First-principles data

Calculations on ordered CdSe0.5Te0.5 (P4/mmm) with MS2 yield a mean atomic volume of 25 Å^3/atom.
Calculations on RhMo2Ta3 (P4/mmm) with PET-MAD-S 1.6 (machine-learned potential) yield a mean atomic volume of 16 Å^3/atom.